DFT results

[vdW-DF-cx] MgS (space group P42/mnm), (100) surface, 10.2 Å film: computed direct gap Eg,dir = 3.601 eV
[r²SCAN] Ag₆ZnGa₅ (space group C2/m): D(E) averaged from about 0.4 eV below to about 0.4 eV above EF = 0.302 states/eV per atom